[B3LYP-D4/C-PCM] second transition state for NH3-assisted hydrolysis of the Si–Ge bond in the SiGe cluster model Si(OH)3-GeH3 in aqueous solution, 3 further explicit waters, etchant at 1 mol/L, associative path; at this point: H transfer: length of the Si–Ge bond to the leaving group = 2.410 angstrom, imag. freq. (abs. value) = 566 1/cm
[B3LYP-D4/C-PCM] the first transition state in the aqueous cleavage of the Si-Ge bond of Si(GeH3)2(OH)-GeH3 (a cluster model of SiGe) by OH⁻ with N(CH3)4⁺, 3 further explicit waters, etchant at 1 mol/L, its parts already together, associative path; at this point: Si-O forms: length of the Si–Ge bond to the leaving group = 2.393 angstrom, imag. freq. (abs. value) = 62 1/cm, internuclear distance of the nascent Si–O bond = 2.603 angstrom, angle θ between the incipient bond and the bond to the leaving group (LG) = 77 deg
[B3LYP-D4/C-PCM] second intermediate in the aqueous oxidation of the Si-Ge bond of Si(OH)2-Ge on an edge of a ten-atom cage cut from silicon and capped with H, as on a (100) face, with Si elsewhere (a cluster model of SiGe) by H2O2, 3 further explicit waters, etchant at 1 mol/L, multistep oxidation; at this point: adduct: length of the Si–Ge bond to the leaving group = 2.413 angstrom
[B3LYP-D4/C-PCM] third transition state in the aqueous cleavage of the Si-Ge bond of SiH(OH)2-GeH3 (a cluster model of SiGe) by F⁻ with NH4⁺, 3 further explicit waters, etchant at 1 mol/L, its parts already together, associative path; at this point: H transfer: length of the Si–Ge bond to the leaving group = 4.127 angstrom, imag. freq. (abs. value) = 1270 1/cm
[B3LYP-D4/C-PCM] first reaction intermediate formed when the OH⁻ ion cleaves the Si-Ge bond of Si(OH)3-Ge(GeH3)3 (a model cluster for SiGe) in aqueous solution, 3 further explicit waters, etchant at 1 mol/L, associative path; at this point: adduct: length of the Si–Ge bond to the leaving group = 2.619 angstrom
[B3LYP-D4/C-PCM] the first transition state in the aqueous cleavage of the Si-Ge bond of SiH2(OH)-GeH3 (a cluster model of SiGe) by OH⁻ with N(CH3)4⁺, 3 further explicit waters, etchant at 1 mol/L, its parts already together, associative path; at this point: Si-O forms and H transfer: length of the Si–Ge bond to the leaving group = 2.400 angstrom, imag. freq. (abs. value) = 345 1/cm, internuclear distance of the nascent Si–O bond = 2.154 angstrom, angle θ between the incipient bond and the bond to the leaving group (LG) = 86 deg
[B3LYP-D4/C-PCM] second intermediate along the pathway by which HF breaks the Si–Ge bond of Si(OH)2F-GeH3 (a cluster representing SiGe) in water, 3 further explicit waters, etchant at 1 mol/L, associative path; at this point: with the bond broken and a new group on the center: length of the Si–Ge bond to the leaving group = 4.186 angstrom
[B3LYP-D4/C-PCM] first activated complex in the wet oxidation of the Si-Ge bond of SiGe cluster SiF3-Ge(GeH3)3 by H2O2 in aqueous solution, 3 further explicit waters, etchant at 1 mol/L, multistep oxidation; at this point: Si-O forms and H transfer: length of the Si–Ge bond to the leaving group = 2.402 angstrom, imag. freq. (abs. value) = 442 1/cm, internuclear distance of the nascent Si–O bond = 1.901 angstrom, angle θ between the incipient bond and the bond to the leaving group (LG) = 87 deg
[B3LYP-D4/C-PCM] second intermediate in the aqueous oxidation of the Si-Ge bond of Si(OH)3-GeH3 (a cluster model of SiGe) by H2O2 with F⁻, 3 further explicit waters, etchant at 1 mol/L, its parts already together, multistep oxidation; at this point: with the bond broken and a new group on the center: length of the Si–Ge bond to the leaving group = 4.527 angstrom, silicon–fluorine distance in the new bond = 1.609 angstrom, bond angle between the newly attached and departing groups = 144 deg
[B3LYP-D4/C-PCM] the second transition state in the aqueous oxidation of the Si-Ge bond of Si(OH)3-Ge(SiH3)3 (a cluster model of SiGe) by peracetic acid, 3 further explicit waters, etchant at 1 mol/L, multistep oxidation; at this point: Ge-O forms, Si-Ge breaks and O-O breaks: length of the Si–Ge bond to the leaving group = 2.473 angstrom, imag. freq. (abs. value) = 338 1/cm